Q: What does r²SCAN+rVV10 give for Zn2TeS (space group Cm)?
A: The average volume per atom is 23.4 Å³ per atom.

Task: estimate the r²SCAN+rVV10 result for Th₅OsTe₄ (space group P4/m).
Answer: average volume per atom 27.5 Å³ per atom

Task: estimate the r²SCAN result for ZnSc₄N₃ (space group P6₃/mmc).
Answer: average volume per atom 13.6 Å³ per atom

Task: estimate the r²SCAN result for FeCo₁₄Ge (space group P4/mmm).
Answer: average volume per atom 11.1 Å³ per atom